crystal; space group; case; measured; functional; result
orthorhombic Nb3Mo3Al2; Pmm2; -; -; DFT-PBEsol; theoretical bandgap energy 0.00 eV
cubic WRh3; Pm-3m; -; -; AM05; "density of states within about 0.2 eV of the Fermi energy 0.708 states/eV per atom; mean carrier speed at the Fermi energy 3.938 10⁵ m/s; G_VRH 181.7 GPa; Young's modulus E in the Hill approximation 460.8 GPa; elastic stiffness constant C11 513.9 GPa; elastic stiffness constant C12 240.2 GPa"
tetragonal SrZrNi2; P4/mmm; -; -; DFT-r2SCAN; minimum optical phonon frequency ω_min at the Γ point (imaginary modes negative) 60.00 cm^-1
cubic ordered Zn2Si0.5Ge0.5O4; F-43m; -; -; WC; theoretical bandgap energy 2.05 eV
rhombohedral Ti2CoAl3; R-3m; at a pressure of 4 GPa; -; DFT (LDA); theoretical bandgap energy 0.00 eV
alpha-Bi2O3; P21/c; +0.8% biaxial strain in the (001) plane; unstrained Bi2O3 (β, tetragonal, P-421c): band gap 2.58 eV; evGW0@PBEsol; theoretical direct gap E_g,dir 3.558 eV
cubic ordered YGa0.5Al0.5; Fm-3m; -; -; DFT (LDA); enthalpy of formation -0.54 eV per atom
AlSc3O6; R3; -; -; DFT-PBEsol; "minimum optical phonon frequency ω_min at the Γ point (imaginary modes negative) 215.1 cm^-1; mean high-frequency relative permittivity 4.526; directionally averaged long-wavelength refractive index 2.127; optical anisotropy Δn (n_e − n_o) -0.073"
trigonal In2ZrCl6; P-3m1; -; -; DFT-r2SCAN; enthalpy of formation -1.64 eV per atom
hexagonal Ba5Mg; P-62m; -; -; DFT-PBEsol; V/N 49.1 A^3/atom
triclinic ZnInGaTe2S2; P1; -; -; r2SCAN+D3(BJ); enthalpy of formation -0.67 eV per atom
rhombohedral Ag3AuO2; R-3m; -; -; DFT-HSE06; enthalpy of formation -0.09 eV per atom